Calculated properties

r²SCAN run on trigonal Ni3Ru2Al6 (P-3m1, trigonal) finished: ΔE_f = -0.71 eV atom⁻¹
r2SCAN0 run on triclinic BiAl2AsO6 (P-1, triclinic) finished: ΔE_f = -2.32 eV atom⁻¹
r²SCAN run on YB2C2 (P4/mbm) finished: ΔE_f = -0.54 eV atom⁻¹
r2SCAN+rVV10 run on LaNbO4 (P21/c) finished: ΔE_f = -3.38 eV atom⁻¹
r2SCAN+rVV10 run on CsZr4N5 (P-6m2) finished: ΔE_f = -1.62 eV atom⁻¹
r2SCAN+U run on rhombohedral Ni3MnO6 (R3, rhombohedral) finished: ΔE_f = -1.30 eV atom⁻¹
r²SCAN run on trigonal BaCaTh2O6 (P-3m1, trigonal) finished: ΔE_f = -3.48 eV atom⁻¹
r²SCAN run on monoclinic Li3SbO4 (P2/c, monoclinic) finished: ΔE_f = -2.02 eV atom⁻¹
HSE06 run on Ba2Ge5Si3O18 (P-6) finished: ΔE_f = -2.36 eV atom⁻¹
r²SCAN run on monoclinic ThZrO4 (C2/c, monoclinic) finished: ΔE_f = -3.92 eV atom⁻¹
r2SCAN+rVV10 run on orthorhombic In2AlSb3 (Cmc2_1, orthorhombic) finished: ΔE_f = -0.21 eV atom⁻¹
r²SCAN run on orthorhombic LaPd5Hg4 (Cmmm, orthorhombic) finished: ΔE_f = -0.37 eV atom⁻¹